First-principles data

## Sc4Ge2O (I4/mmm), In substituting for Ge, 1 in 10
DFT (LDA) results
average DOS within approximately ±0.4 eV of the Fermi level: 0.772 states/eV per atom

## Pd5SnGe (P4/mmm), cadmium at the tin position, substituted fraction x = 1/4
DFT-HSE06 results
average DOS within approximately ±0.4 eV of the Fermi level: 0.176 states/eV per atom

## Hf2TiSSe5 (P3m1), neutral vacant sulfur site, 36-atom simulation cell
rVV10 results
average DOS within approximately ±0.4 eV of the Fermi level: 0.362 states/eV per atom

## Ta3WMo8 (P1), titanium at the molybdenum position (site 1 of 8), substituted fraction x = 1/16
DFT-HSE06 results
average DOS within approximately ±0.4 eV of the Fermi level: 0.410 states/eV per atom